Compound & Space group & Method & Remark & Bulk modulus [GPa] \\
\hline
monoclinic TiPt2S3Se3 & Cm & rVV10 & - & 44 \\
trigonal TaReS3Te & P3m1 & rVV10 & - & 49 \\
Ag2ZnSnTe4 & I-4 & PET-OMat-S (machine-learned potential) & - & 38 \\
orthorhombic YGa2AlN4 & Pmm2 & SevenNet-0 (machine-learned potential) & - & 141 \\
cubic AuZnIn & F-43m & DFT (PBEsol) & - & 87 \\
orthorhombic YNaSTe & Cmmm & MACE-MPA-0 (machine-learned potential) & - & 46 \\
PdCuGa2 & P4/mmm & HSE06 hybrid DFT & - & 124 \\
YAuO2 & R-3m & MACE-MPA-0 (machine-learned potential) & - & 118 \\
rhombohedral IrCo3GeSi3 & R3 & DFT (PBEsol) & - & 234 \\
rhombohedral Mg3HgIr2Cu6 & R3m & PET-MAD-S 1.6 (machine-learned potential) & - & 119 \\
Cu4Zn2SiGeSe5S3 & P1 & DFT (PBEsol) & - & 77 \\
Ti2MoAl3 & Cmmm & PET-MAD-S 1.6 (machine-learned potential) & - & 121 \\
Sr2Ca2Zn2Bi3As & Cm & PET-OMat-S (machine-learned potential) & - & 35 \\
Mg3CdZn2S6 & P3m1 & DFT (PBEsol) & - & 63 \\
tetragonal MgZn2Se3 & P-4m2 & PET-OMAD-S (machine-learned potential) & - & 56 \\
In4TeSe2S & Pm & rVV10 & - & 26 \\
monoclinic Mg6Hf2ZrIn3 & C2/m & SevenNet-0 (machine-learned potential) & - & 68 \\
tetragonal TaCo2Al & P4/mmm & PET-OMat-S (machine-learned potential) & - & 191 \\
Rb2SrOsO6 & Fm-3m & r2SCAN meta-GGA & - & 80 \\
triclinic AgGaCl3Br & P1 & PET-OMAD-S (machine-learned potential) & - & 5 \\
AlB2-type yttrium diboride & P6/mmm & DFT (PBEsol) & - & 173 \\
KHSe & R3m & HSE06 hybrid DFT & - & 13 \\
tetragonal Cs3ReO4 & I-42m & DFT-LDA & - & 36 \\
orthorhombic barium trisulfide & Cmcm & r2SCAN meta-GGA & - & 23 \\
SrZnO2 & R-3m & DFT (PBEsol) & - & 65 \\
trigonal Al3AsSb2 & P3m1 & PET-MAD-S 1.6 (machine-learned potential) & - & 55 \\
trigonal Mn2RuC6P6 & P-31m & DFT (PBEsol) & not the ground state & 19 \\
rhombohedral NbW2B6 & R-3m & DFT (PBEsol) & - & 318 \\
monoclinic CsRbCu2BrCl3 & Cm & DFT (PBEsol) & - & 25 \\
monoclinic Ca5MgLa4 & P2/m & r2SCAN meta-GGA & - & 21 \\
trigonal B4NP3 & P3m1 & GFN1-xTB (tight binding) & - & 194 \\
orthorhombic Mg2Cd2SeS3 & Pmm2 & DFT (PBEsol) & - & 77 \\